We ran SOGGA11-X on tetragonal Tl4CdHgSi2S8 in P-42m and found that its onset of strong absorption (10 per μm) is 4.141 eV, its reflectance at 589 nm is 17.73 %, its refractive index at 589 nm is 2.455, its refractive index at 193 nm is 2.931 and its extinction coefficient at 193 nm is 1.593.
When trigonal Pd3SnSSe4 in P3m1 is calculated with r2SCAN, the density of states within about 0.2 eV of the Fermi level is 0.387 states/eV per atom.
When orthorhombic Ba2TiOS3 in Immm is calculated with SevenNet-0+D3(BJ) (machine-learned potential), the volume is 22.2 Å³/atom.
We ran LDA on PtSi2 in C2/m (remark: doubtful: it includes the strain energy of another functional's geometry) and found that its formation energy is -0.39 eV/atom.